DFT results

bare Mo(110) surface, reaction MoOCl4 → MoOCl3* + Cl* at a full inhibitor layer of ethanol (bound by EtOH → C2H5O* + ½ H2; 5.9 per nm²), less one molecule per cell,, 1.54 nm² supercell by rev-vdW-DF2//r²SCAN+rVV10 (remark: not checked against measurements; other bonds change too; the inhibitors move aside, over an unknown barrier; the reference layer relaxed to a lower form) -> energy of the adsorbed products relative to the separated reactants -4.24 eV
the reaction CHCH(O)CHC* + O* → CCHCH(C)O* + OH* on Ru(0001) by r²SCAN+rVV10//rev-vdW-DF2 (remark: not checked against measurements) -> ΔrE for separately adsorbed species 0.45 eV